Computed values

1. monoclinic Bi2IBr in C2/m: r²SCAN+D4 density 6.66 g/cm³, energy above competing phases 17 meV/atom
2. FeVF6 in R-3: r²SCAN+U density 3.66 g/cm³
3. orthorhombic intermetallic Hf2Ni2IrPt3 in Cmmm: DFT-r2SCAN density 17.44 g/cm³, cohesive energy 6.69 eV/atom, states at Fermi level 0.43 per eV per atom
4. hexagonal cesium vanadium fluoride Cs3VF5 in P6_3/mcm: r²SCAN+U density 4.74 g/cm³, energy above competing phases 142 meV/atom